DFT results

Formula & System & Theory & Remark & E$_B$(Ta 4f7/2) − E$_B$(substrate Ta 4f7/2) [eV] \\
\hline
bare θ-TaN(0001), ending in Ta & surface Ta atom (bonded to 3 N, and to Cl of the adsorbate; level with the adsorbate-free surface's top heavy atom; one of 2 alike) beside reacted SiMe3Cl (split into C2H6Si (on Ta), CH3 (on Ta) and Cl (on Ta)), coverage 1.12 per nm² & PBEsol ΔSCF on r2SCAN+rVV10 geometries & its lab check passed, but had no case like this; the surface is metastable, as it has a lower form; other products may be lower & -0.62 \\